Calculated properties

1. La2TiNbGe2 [P-4m2]: LDA average DOS within approximately ±0.2 eV of the Fermi level 1.036 states/eV per atom
2. trigonal ordered TiSSe0.5Te0.5 [P3m1]: LDA average DOS within approximately ±0.2 eV of the Fermi level 0.392 states/eV per atom